Calculated properties

ferroelectric orthorhombic hafnium(IV) oxide, nearest-neighbor Ti_Hf–Zr_Hf pair, charge +1, spin 1/2, about C1 symmetry, nucleus: Zr with 7 O at 2.01 to 2.51 Å, part of the defect, 4.68 Å from the atom with the most spin
functional: PBEsol on HSE06 geometries
remark: a lower, rearranged state exists; the electron may be partly the host's own
integrated spin magnetization in the atom's Voronoi volume: 0.001 electrons